{"compound": "AgSe", "space_group": "F-43m, #216", "method": "r2SCAN+D3(BJ)", "calculated band gap [eV]": 0.00}
{"compound": "zinc-blende AlP", "space_group": "F-43m, #216", "method": "MACE-MPA-0+D3(BJ) (machine-learned potential)", "cell volume per atom [Å³/atom]": 20.1}
{"compound": "Mo6IrAu", "space_group": "Pm-3", "system": "In substituting for Au, 1 in 4", "method": "PBE", "unit-cell parameter a [Å]": 5.030, "average of the 12 shortest interatomic distances from the doping site [Å]": 2.842, "atomic volume change ΔΩ/Ω0 [%]": 0.354}
{"compound": "WMoS4", "space_group": "P-6m2, #187", "system": "Cr_W, 1 in 4", "method": "r2SCAN+rVV10", "remark": "doubtful: it includes the strain energy of another functional's geometry", "ΔE_sub [eV]": 0.95}
{"compound": "HfSSe", "space_group": "Pm", "method": "PBE+D3(BJ)", "unit-cell parameter a [Å]": 6.332, "unit-cell edge length b [Å]": 3.663, "lattice parameter c [Å]": 11.86, "cell angle beta (conventional cell) [°]": 90.14}
{"compound": "dhcp Al", "space_group": "P6_3/mmc, #194", "system": "neutral v_Al (site 2 of 2), 48-atom cell, from the pure elements", "method": "PBEsol+D3(BJ)", "remark": "doubtful: it includes the strain energy of another functional's geometry", "formation enthalpy [eV]": 1.00}
{"compound": "Y2Th6P15Cl", "space_group": "Cm, #8", "method": "r2SCAN", "unit-cell parameter a [Å]": 14.37, "unit-cell edge length b [Å]": 7.687, "lattice parameter c [Å]": 11.77}
{"compound": "Ti3WC2", "space_group": "Ima2, #46", "system": "neutral v_C (next to 4 Ti and 2 W), 24-atom cell, from the pure elements", "method": "r2SCAN", "formation enthalpy [eV]": 2.49}
{"compound": "In2TeSe", "space_group": "R3m, #160", "system": "2D sheet, 3 layers", "method": "HSE06", "remark": "doubtful", "electron affinity [eV]": 4.09}
{"compound": "Zr2GeSiO8", "space_group": "P-4m2", "method": "PBEsol", "unit-cell parameter a [Å]": 5.918, "lattice parameter c [Å]": 8.388}
{"compound": "YPdGe", "space_group": "F-43m", "system": "(110) surface, 6.8 Å film", "method": "PBE", "average nearest-neighbor distance [Å]": 2.656, "slab thickness d between the centres of the outermost atoms [Å]": 4.535, "min. internuclear distance [Å]": 2.614}
{"compound": "rutile SnO2", "space_group": "P4_2/mnm, #136", "method": "HSE06@PBE", "calculated band gap [eV]": 2.73, "expt.": "band gap = 3.5 eV (n-type electrode)"}